formula, space group, system, functional, remark, ΔE_sub [eV]
Al3NbPd2, "P4/mmm, No. 123", "hafnium substituting for niobium, substituted fraction x = 1/4", hybrid DFT (HSE06), doubtful: it includes the strain energy of another functional's geometry, -0.13
Ba2WO5, Pnma, "Sn substituting for W, 1 in 4", DFT (r2SCAN), -, 7.40
AlBa3O5, "I4/mcm, No. 140", "lead substituting for aluminum, substituted fraction x = 1/8", PET-OMAD-S (machine-learned potential), -, 5.07
GeHgI6K2, "R3, No. 146", "cadmium substituting for mercury, substituted fraction x = 1/4", DFT-PBEsol, -, -0.86
CaTi2O4-type Al2MgO4, -, "nickel substituting for aluminum, substituted fraction x = 1/20", DFT (r2SCAN), -, 5.69
GeS2, "I-42d, No. 122", "beryllium substituting for germanium, substituted fraction x = 1/10", SevenNet-l3i5 (machine-learned potential), -, 0.80
pyrite-type N2Si, -, "silver substituting for silicon, substituted fraction x = 1/16", DFT-PBEsol, -, 7.94
CuLa2Si2, "C2/m, No. 12", "tin substituting for silicon (3-fold site), substituted fraction x = 1/12", hybrid DFT (HSE06), -, 0.24
chalcopyrite AgAlSe2, -, "zirconium substituting for aluminum, substituted fraction x = 1/10", DFT-PBEsol, -, 0.41
orthorhombic BeSiN2, Pna21, "As substituting for N (site 2 of 2), 1 in 32", DFT-PBEsol, doubtful: the cell isn't fully relaxed, 6.36
PtTe2, P-3m1, "Sc substituting for Pt, 1 in 9", DFT-PBEsol, -, -0.57
Al4NiPtRu2, "P4mm, No. 99", "palladium substituting for ruthenium (14-fold site), substituted fraction x = 1/8", MACE-MPA-0 (machine-learned potential), -, -0.58
In4GaAl2N7, Cm, "Sn substituting for In (site 1 of 4), 1 in 8", DFT (r2SCAN), -, 1.00
Sr2Ag3Zn4Sn, C222, "Cd substituting for Zn (site 1 of 3), 1 in 12", DFT-PBEsol, -, -0.01
Al6C3N2, "R-3m, No. 166", "indium substituting for aluminum (next to 1 C and 3 N), substituted fraction x = 1/18", DFT (r2SCAN), -, 2.30
Mg3Ru2Ga3, P-62m, "Co substituting for Ru, 1 in 6", rev-vdW-DF2, doubtful: it includes the strain energy of another functional's geometry, 0.30
SbYZr, "I4/mmm, No. 139", "bismuth substituting for antimony, substituted fraction x = 1/10", BEEF-vdW, doubtful: it includes the strain energy of another functional's geometry, 0.83
HgYb, "Pm-3m, No. 221", "scandium substituting for ytterbium, substituted fraction x = 1/16", SevenNet-0 (machine-learned potential), -, 0.64
Nb4C2SiGe, P-6m2, "N substituting for C, 1 in 8", MACE-MPA-0 (machine-learned potential), -, -0.33
CuSr, "Pnma, No. 62", "lanthanum substituting for strontium (7-fold site), substituted fraction x = 1/16", DFT (r2SCAN), -, -0.06
Ca2O4Sn, "Pbam, No. 55", "tellurium substituting for tin, substituted fraction x = 1/8", DFT-PBEsol, -, 2.62
PdS6Ta2, "C2/m, No. 12", "tungsten substituting for tantalum, substituted fraction x = 1/6", vdW-DF-cx, doubtful: it includes the strain energy of another functional's geometry, 1.67
C6Hf4NbTi, "P3m1, No. 156", "oxygen substituting for carbon (site 1 of 6), substituted fraction x = 1/24", hybrid DFT (HSE06), doubtful: it includes the strain energy of another functional's geometry, -4.17
CMo2, "P-31m, No. 162", "silicon substituting for carbon (site 1 of 2), substituted fraction x = 1/9", BEEF-vdW, doubtful: it includes the strain energy of another functional's geometry, 2.70
As3La2NiRh4, "C222, No. 21", "lead substituting for arsenic (4-fold site), substituted fraction x = 1/9", MACE-MPA-0 (machine-learned potential), -, 1.59
CaCoGa4, "P2_1/m, No. 11", "iridium substituting for cobalt, substituted fraction x = 1/4", DFT-PBEsol, -, -0.52
BiGa2Sr5, "Fmmm, No. 69", "zinc substituting for gallium, substituted fraction x = 1/8", DFT (r2SCAN), doubtful: it includes the strain energy of another functional's geometry, 0.65
wurtzite-stannite Cu2Se4SiZn, -, "lead substituting for zinc, substituted fraction x = 1/4", DFT (r2SCAN), -, 1.09
chalcopyrite GeP2Zn, -, "selenium substituting for zinc, substituted fraction x = 1/8", PET-OMat-S (machine-learned potential), -, 2.81
H4CdCN2OCl2, P-1, "Te substituting for Cl (2-fold site), 1 in 8", rVV10, -, 3.01
stannite Cu2CdGeSe4, I-42m, "Sn substituting for Cu, 1 in 8", TM, doubtful: it includes the strain energy of another functional's geometry, 1.50
I2Mg, "P3m1, No. 156", "tellurium substituting for iodine (site 3 of 6), substituted fraction x = 1/24", SCAN+rVV10, doubtful: it includes the strain energy of another functional's geometry, 2.46